formula; space group; theory; remark; result
FeF2(110) (P42/mnm)/MgO(100) (Fm-3m); -; r2SCAN+rVV10 with HSE06 band edges; -; "barrier height for holes going from FeF2 to MgO 2.05 eV; barrier height for electrons going from MgO to FeF2 -0.932 eV"
ZrOS(100) (P213) deposited on BaSnO3(100) (Pm-3m), lattice match 2; -; r2SCAN+rVV10; -; "ideal work of separation 2.22 J/m2; shortest distance across the interface 2.05 Å; dipole-induced potential shift at the interface 1.02 eV"
Pm-3m ZrIr3(100) on P6/mmm AlB2(10-12); -; r2SCAN+rVV10; -; "ideal work of separation 5.34 J/m2; shortest distance across the interface 2.04 Å; contact potential difference Φ(ZrIr3) − Φ(AlB2) 0.112 eV"
RbLaSe2(0001) (R-3m) deposited on Pr2O3(01-11) (P-3m1), lattice match 2; -; r2SCAN+rVV10; -; "ideal work of separation 0.184 J/m2; shortest distance across the interface 2.91 Å; dipole-induced potential shift at the interface -0.482 eV"
P63/mmc MoSe2(0001) on Fm-3m LiI(100); -; r2SCAN+rVV10 with HSE06 band edges; -; "barrier height for holes going from MoSe2 to LiI 0.827 eV; barrier height for electrons going from LiI to MoSe2 -2.74 eV"
AgGaS2(110) (I-42d)/Si(110) (Fd-3m); -; r2SCAN+rVV10 with HSE06 band edges; -; "barrier height for holes going from AgGaS2 to Si -1.15 eV; barrier height for electrons going from Si to AgGaS2 0.00613 eV"
P63/mmc WS2(0001) on R-3m Bi2Te3(0001); -; r2SCAN+rVV10 with HSE06 band edges; -; "barrier height for holes going from WS2 to Bi2Te3 -0.255 eV; barrier height for electrons going from Bi2Te3 to WS2 0.987 eV"
PdSe(001) (P42/mbc) deposited on Cu3TaTe4(100) (P-43m); -; r2SCAN+rVV10; -; "ideal work of separation 0.983 J/m2; shortest distance across the interface 2.42 Å; dipole-induced potential shift at the interface 1.30 eV"
Bi2Se3(0001) (R-3m)/BaMoO4(112) (I41/a); -; r2SCAN+rVV10 with HSE06 band edges; -; "barrier height for holes going from Bi2Se3 to BaMoO4 2.19 eV; barrier height for electrons going from BaMoO4 to Bi2Se3 -3.11 eV"
Fm-3m Pt(100) on Fd-3m PrPt2(100), fit 2; -; r2SCAN+rVV10; -; "ideal work of separation 4.14 J/m2; shortest distance across the interface 2.77 Å; contact potential difference Φ(Pt) − Φ(PrPt2) 1.62 eV"
F-43m GaP(111)B on P63/m Si3N4(0001); -; r2SCAN+rVV10 with HSE06 band edges; -; "barrier height for holes going from GaP to Si3N4 1.07 eV; barrier height for electrons going from Si3N4 to GaP -2.51 eV"
Zn3Mo2O9(001) (P21/m)/InSe(0001) (R3m); -; r2SCAN+rVV10 with HSE06 band edges; -; "barrier height for holes going from Zn3Mo2O9 to InSe -1.46 eV; barrier height for electrons going from InSe to Zn3Mo2O9 1.82 eV"
F-43m BP(110) on F-43m InAs(110); -; r2SCAN+rVV10 with HSE06 band edges; -; "barrier height for holes going from BP to InAs 0.433 eV; barrier height for electrons going from InAs to BP 2.09 eV"
ZnS0.625Se0.375/Zn0.5625Mg0.4375S0.625Se0.375 on Zn0.5625Mg0.4375S0.625Se0.375(001); -; HSE06+SOC; -; "barrier height for electrons going from ZnS0.625Se0.375 to Zn0.5625Mg0.4375S0.625Se0.375 0.121 eV; barrier height for holes going from ZnS0.625Se0.375 to Zn0.5625Mg0.4375S0.625Se0.375 0.397 eV; computed E_g(ZnS0.625Se0.375) 2.72 eV; computed E_g(Zn0.5625Mg0.4375S0.625Se0.375) 3.24 eV"
P63/mmc Cd(10-11) on Cmcm MgTi2O5(001); -; r2SCAN+rVV10 with HSE06 band edges; this method failed a lab check: a barrier's change between two metals on one substrate; "barrier height Φ_Bn 0.953 eV; barrier height Φ_Bp 3.50 eV"
two-layer HgPSe3 slab; -; r2SCAN+rVV10; -; "perpendicular interlayer spring constant per unit area (k_⊥) 47.7 GPa/nm; shear stiffness 10.5 GPa/nm; interlayer gap between outermost atomic planes 2.52 Å"
TiN(100) (Fm-3m) deposited on TaN(100) (Fm-3m), lattice match 2; -; r2SCAN+rVV10; -; "ideal work of separation 1.48 J/m2; shortest distance across the interface 1.98 Å; contact potential difference Φ(TiN) − Φ(TaN) -0.217 eV"
Nb2GaC(0001) (P63/mmc) deposited on ZrSi2(010) (Cmcm); -; r2SCAN+rVV10; -; "ideal work of separation 5.43 J/m2; shortest distance across the interface 2.62 Å; contact potential difference Φ(Nb2GaC) − Φ(ZrSi2) -0.579 eV"
PtTe2/MoxW1−xSe2 (x = 0.75) van der Waals heterostructure; -; r2SCAN+rVV10 with HSE06 band edges; -; barrier height for electrons going from Mo0.75W0.25Se2 to PtTe2 -0.155 eV
Imma BaAg2(112) on Fm-3m CoSi2(110); -; r2SCAN+rVV10; -; "ideal work of separation 1.97 J/m2; shortest distance across the interface 2.49 Å; contact potential difference Φ(BaAg2) − Φ(CoSi2) -2.36 eV"
interface of Si1−xGex (x = 0.71875) with Si1−xSnx (x = 0.125), strained to Ge (001); -; HSE06+SOC; -; "barrier height for electrons going from Si0.28125Ge0.71875 to Si0.875Sn0.125 -0.374 eV; computed E_g(Si0.28125Ge0.71875) 0.774 eV"
SrAl4O7(100) (C2/c)/AgLaOS(001) (P4/nmm); -; r2SCAN+rVV10 with HSE06 band edges; -; "barrier height for holes going from SrAl4O7 to AgLaOS -2.61 eV; barrier height for electrons going from AgLaOS to SrAl4O7 0.584 eV"
CuInSe2(110) (I-42d) deposited on BP(110) (F-43m); -; r2SCAN+rVV10; -; "ideal work of separation 1.02 J/m2; shortest distance across the interface 2.07 Å; dipole-induced potential shift at the interface -0.676 eV"
F-43m BeSe(110) on Cmc21 Al4CO4(110); -; r2SCAN+rVV10; -; "ideal work of separation 0.898 J/m2; shortest distance across the interface 1.55 Å; dipole-induced potential shift at the interface -0.288 eV"
CaAg(010) (Cmcm) deposited on AlF3(01-12) (R-3c), lattice match 2; -; r2SCAN+rVV10; -; "shortest distance across the interface 2.16 Å; dipole-induced potential shift at the interface -1.98 eV"
Xe(110) (Fm-3m)/GaSb(110) (F-43m); -; r2SCAN+rVV10 with HSE06 band edges; -; "barrier height for holes going from Xe to GaSb -3.76 eV; barrier height for electrons going from GaSb to Xe 2.60 eV"
PdTe(10-10) (P63/mmc) deposited on ZnSe(110) (F-43m); -; r2SCAN+rVV10; this method failed a lab check: work of separation; ideal work of separation 0.575 J/m2
interface of GaSb with In0.5625Al0.4375As0.875Sb0.125, strained to GaSb (001); -; HSE06+SOC; -; "barrier height for electrons going from GaSb to In0.5625Al0.4375As0.875Sb0.125 -0.372 eV; barrier height for holes going from GaSb to In0.5625Al0.4375As0.875Sb0.125 0.555 eV; computed E_g(GaSb) 0.589 eV; computed E_g(In0.5625Al0.4375As0.875Sb0.125) 0.772 eV"
interface of Ge with Ge1−xSnx (x = 0.03125), strained to Ge (110); -; HSE06+SOC; -; "barrier height for electrons going from Ge to Ge0.96875Sn0.03125 -0.0673 eV; barrier height for holes going from Ge to Ge0.96875Sn0.03125 -0.0698 eV; computed E_g(Ge) 0.716 eV; computed E_g(Ge0.96875Sn0.03125) 0.579 eV"
HfSnO4; P2/c, No. 13; r²SCAN; -; computed band gap 4.12 eV
TiGa3(001) (I4/mmm) deposited on AgLaOS(001) (P4/nmm); -; r2SCAN+rVV10; -; "shortest distance across the interface 2.57 Å; dipole-induced potential shift at the interface -0.572 eV"
BaSr7Ti8O24; Pm-3m, No. 221; HSE; -; computed band gap 3.32 eV